First-principles data

## hydroxylated monoclinic HfO2(-111), with 2.3 terminal OH and 2.3 bridging OH per nm², surface O atom (bonded to 3 Hf, and to Si of the adsorbate; 1.0 Å below the adsorbate-free surface's top heavy atom) beside intact adsorbed SiH3Cl, coverage 0.76 per nm²
HSE06 ΔSCF on r2SCAN+rVV10 geometries results
remark: its lab check passed, but had no case like this; partly dissociated, with a bond stretched by over 18%; at best metastable, as a reacted form is lower
core-level O 1s binding energy (from the vacuum level of the adsorbate-free surface, calibrated to one measured line): 536.26 eV
core-level O 1s binding-energy shift (relative to the substrate's own line): 1.07 eV